Calculations on ordered Hf₀.₅Ti₀.₅O₂ (Pmma) with DFT-r2SCAN yield an a of 3.894 Å, a length of lattice vector b of 3.881 Å and a unit-cell parameter c of 10.04 Å.
Calculations on a Bi-for-Ge substitution (2-fold site) in ordered Sn₀.₅Si₁.₅GeC (Pmm2) ((001) biaxial strain ε_∥ = +3% (ordered-cell indexing), 12.5% Bi) with DFT-PBEsol yield an a of 3.222 Å, a length of lattice vector b of 8.071 Å, a unit-cell parameter c of 5.406 Å, an average nearest-neighbor distance at the 2-coordinate dopant site of 2.688 Å and a ΔV/V (per-atom volumes) of 2.488 %.
With DFT-PBE, we obtain for InSi₂TaO₈ (I-4m2) an a of 6.589 Å and a unit-cell parameter c of 6.013 Å.
With DFT-PBE, we obtain for a C-for-N substitution in willemite-II trisilicon tetranitride (with 12.5% carbon) an a of 6.559 Å, an average nearest-neighbor distance at the 3-coordinate dopant site of 1.829 Å and a ΔV/V (per-atom volumes) of 2.288 %.
With DFT-r2SCAN, we obtain for Ba substituting for Sr in SrSi2 (P4132) (12.5% Ba) an a of 6.569 Å, an average nearest-neighbor distance at the 8-coordinate dopant site of 3.339 Å and a ΔV/V (per-atom volumes) of 1.378 %.
Calculations on an I-for-S substitution (site 2 of 2) in ordered HfS₀.₅Se₀.₅Te (Cm) (1 in every 4 substituted) with PBE+D3(BJ) yield an a of 26.59 Å, a length of lattice vector b of 3.782 Å, a unit-cell parameter c of 6.553 Å, an average nearest-neighbor distance at the 3-coordinate dopant site of 2.936 Å and a ΔV/V (per-atom volumes) of 1.697 %.
With DFT-PBEsol, we obtain for AgCuAl (P3m1) an a of 2.812 Å, a unit-cell parameter c of 6.394 Å, a density ρ of 7.524 g/cc, an average nearest-neighbor distance ⟨d_NN⟩ of 2.602 Å and a min. internuclear distance of 2.542 Å.
With DFT-PBEsol, we obtain for Ti2TaRu3 (Cmmm) an a of 6.153 Å, a length of lattice vector b of 18.46 Å, a unit-cell parameter c of 3.085 Å, a density ρ of 10.99 g/cc, an average nearest-neighbor distance ⟨d_NN⟩ of 2.659 Å and a mean Ta–neighbor distance (8 nearest neighbors) of 2.679 Å.